Calculated properties

| crystal | case | theory | remark | binding energy (positive if bound) relative to a free H atom (charge +1 before and after) [eV] | binding energy (positive if bound) relative to a free H atom (Fermi level at the CBM of β-Ga2O3) [eV] |
|---|---|---|---|---|---|
| oxygen vacancy with an added hydrogen atom near the interface of amorphous Al$_2$O$_3$ deposited on β-Ga$_2$O$_3$(-201) | 0.7 Å from interface 2 on the amorphous Al$_2$O$_3$ side | r2SCAN meta-GGA | one site in one model; not checked against measurements | 3.45 | 3.26 |